ordered Ba0.5Ca0.5ZrO3 (space group P4/mmm, No. 123) (constrained to the BaSrZr2O6 lattice) was studied in DFT-PBEsol, where its shear modulus (Hill average) equals 76.56 GPa, its Young's modulus (Hill average) equals 197.3 GPa, its elastic constant C11 equals 317.1 GPa, its elastic constant C12 equals 78.77 GPa and its elastic constant C13 equals 72.15 GPa.